ScBiO₂Se in Cmcm
functional: AM05
remark: doubtful: it includes the strain energy of another functional's geometry
alloy formation enthalpy from the I4/mmm parent compounds Bi₂O₂Se and Sc₂O₂Se: 37.70 meV per atom